Simulation summary

Formula	Symmetry	Functional	Modulus of rigidity (G) [GPa]	Young's modulus [GPa]
Sr3Ni6As2P4	No. 71	DFT (r2SCAN)	40	101